First-principles data

IrCo₃Fe₄ (#229), (110) surface by r²SCAN -> specific surface energy 2.5 J m⁻²